Computed values

We ran DFT (PBE) on intermetallic W3Nb (#221) and found that its lowest q = 0 optical phonon frequency ν_opt (minus sign if imaginary) is 100.0 cm⁻¹.

When Pb2CGe (#160) is calculated with PET-MAD-S 1.6 (machine-learned potential), the lowest q = 0 optical phonon frequency ν_opt (minus sign if imaginary) is 41.50 cm⁻¹.

When Hf3ZrC3O (#47) is calculated with MACE-MPA-0 (machine-learned potential), the lowest q = 0 optical phonon frequency ν_opt (minus sign if imaginary) is 107.5 cm⁻¹.

We ran PET-OMat-S (machine-learned potential) on TiV2NbO8 (C2/m) and found that its lowest q = 0 optical phonon frequency ν_opt (minus sign if imaginary) is -858.6 cm⁻¹.

We ran PET-OMat-S (machine-learned potential) on Ba4Y2ScGaSe10 (#8) and found that its lowest q = 0 optical phonon frequency ν_opt (minus sign if imaginary) is 32.89 cm⁻¹.

We ran DFT (LDA) on 2H delafossite copper(I) gallium oxide and found that its lowest q = 0 optical phonon frequency ν_opt (minus sign if imaginary) is 51.39 cm⁻¹.

We ran PET-OMat-S (machine-learned potential) on W3MoGeSi7 (Pm) and found that its lowest q = 0 optical phonon frequency ν_opt (minus sign if imaginary) is 133.0 cm⁻¹.

When SnGeO4 (Cmmm) (+2.25% shear strain between [100] and [001]) is calculated with MACE-MPA-0 (machine-learned potential), the lowest q = 0 optical phonon frequency ν_opt (minus sign if imaginary) is 123.4 cm⁻¹.